Computed values

| formula | symmetry | method | result |
|---|---|---|---|
| tetragonal Cs2RhF5 | P4/mmm | GGA-PBEsol | Hill shear modulus 13.12 GPa; Hill-averaged Young's modulus 33.44 GPa; elastic modulus C11 34.13 GPa; elastic modulus C12 9.56 GPa; elastic modulus C13 15.50 GPa; elastic modulus C33 101.8 GPa |
| tetragonal V2ZnCu | P4mm | PET-MAD-S 1.6 (machine-learned potential) | Hill shear modulus 56.66 GPa; Hill-averaged Young's modulus 150.4 GPa; elastic modulus C11 190.9 GPa; elastic modulus C12 153.7 GPa; elastic modulus C13 101.4 GPa; elastic modulus C33 216.3 GPa |
| tetragonal BeZnTe2 | I-42d | PET-OMat-S+D3(BJ) (machine-learned potential) | Hill shear modulus 30.79 GPa; Hill-averaged Young's modulus 77.72 GPa; energy relative to the P-4m2 phase -14.91 meV per atom; polycrystalline Poisson's ratio ν (Hill average) 0.262; polycrystalline P-wave velocity 4.157 km/s; aggregate shear-wave velocity VS 2.360 km/s |